Q: What does r²SCAN with HSE06 band edges give for F on O's site in ZnSb2O4 (P42/mbc) (site 8h at 0.14 0.4 0)?
A: The full width at half maximum of the emission band at 300 K for hole capture at charge 0 is 0.44 eV.

Q: What does r²SCAN with HSE06 band edges give for a substitutional lithium impurity at the strontium site in strontium nitride fluoride (Sr2NF) (Fd-3m, #227) (remark: further charges may be stable)?
A: The transition level ε(0/1-) measured from the VBM is 0.76 eV.

Q: What does r²SCAN give for the (20-1) surface of Bi2Ti4O11 (C2/c) (ending in O (out of BiTiO2) over BiTiO (out of BiTiO2) and O, from the bulk band edges)?
A: The EA is 3.72 eV.

Q: What does r²SCAN+rVV10 with HSE06 band edges give for Hg vacancy in Hg4BeSe5 (I-4) (in the growth that favours it most) (remark: further charges may be stable)?
A: The defect formation energy at mid-gap is 1.29 eV.

Q: What does HSE give for the (110) surface of fergusonite YNbO4 (C2/c) (ending in YO over O, from the bulk band edges)?
A: The valence band maximum below the vacuum level is 6.35 eV.

Q: What does r²SCAN+rVV10 give for In2BiSe4 (P4/nnc, #126)?
A: The convex hull distance ΔE_hull is 0.0 meV per atom, the cohesive energy (E_coh) is 3.26 eV atom⁻¹, the theoretical density is 6.00 g/cm^3 and the SOC-corrected formation energy is -0.567 eV atom⁻¹.

Q: What does HSE give for Se vacancy in HgBeSe2 (I-42d)?
A: The transition level ε(2+/0) measured from the VBM is 0.92 eV and the transition level ε(2+/0) measured down from the CBM is 0.94 eV.

Q: What does HSE give for BaAs2 (010) (Pc, #7) (terminated by half a layer of Ba over 2 As, Ba and As, from the bulk band edges)?
A: The valence band maximum below the vacuum level is 3.20 eV.